Calculated properties

r2SCAN+rVV10 run on ordered Bi2Se0.5Te2.5 (R-3m, No. 166) finished: lowest zone-centre optic mode frequency (negative when imaginary) = 15.13 cm^-1
DFT-PBEsol run on As2CsKO4 (C2, No. 5) finished: mh* (harmonic average over directions) = 2.981 m₀, isotropic shear modulus μ (Hill approximation) = 10.58 GPa, VRH Young's modulus = 27.48 GPa, VRH Poisson's ratio = 0.299, longitudinal sound velocity vl (polycrystalline) = 3.039 km s⁻¹
DFT (LDA) run on silver antimonate (C2/m, No. 12) (remark: doubtful: the gap is so narrow that the bands may be crossed or inverted) finished: computed band-gap energy = 0.04 eV [expt.: AgSbO3 (phase not stated): band gap 2.58 eV]
rVV10 run on Ga2In2Se3Te (Cm, No. 8), (100) biaxial strain, ε = +1% finished: lowest zone-centre optic mode frequency (negative when imaginary) = 40.61 cm^-1